Simulation summary

Calculations on the vacancy-ordered double perovskite Cs$_2$SnCl$_6$(111) surface in Fm$\bar{3}$m (slab thickness = 12.4 Å) with DFT (LDA) yield a γ$_{surf}$ of 0.15 J/m².
Calculations on the (10-10) surface of Cd2SSe in P63mc (11.0 Å film) with PET-OMAD-S (machine-learned potential) yield a γ$_{surf}$ of 0.42 J/m².
With AM05, we obtain for the (10-10) surface of TiMoN2 in P-3m1 (9.8 Å film) (remark: doubtful: it includes the strain energy of another functional's geometry) a γ$_{surf}$ of 2.30 J/m².
Calculations on the InSb(010) surface in Pmmn (slab thickness = 9.1 Å) with WC (remark: doubtful: it includes the strain energy of another functional's geometry) yield a γ$_{surf}$ of 0.44 J/m².
With DFT (LDA), we obtain for the CaHfSi$_2$(010) surface in Amm2 (slab thickness = 4.0 Å) a γ$_{surf}$ of 1.69 J/m².
Experimentally, ZrO2 (monoclinic, P21/c) has a mean surface energy of 1.9 J/m² (surface enthalpy, derived from experimental data). Calculations on the (100) surface of ZrO2 in Pca21 (10.5 Å film) with SevenNet-0 (machine-learned potential) yield a γ$_{surf}$ of 1.02 J/m².
Calculations on the TiVSi$_2$(100) surface in Immm (slab thickness = 3.4 Å) with DFT-PBEsol yield a γ$_{surf}$ of 2.10 J/m².
Calculations on the IrSbTe(100) surface in Pca2$_1$ (slab thickness = 9.6 Å) with DFT-PBE (remark: doubtful: it includes the strain energy of another functional's geometry) yield a γ$_{surf}$ of 0.96 J/m².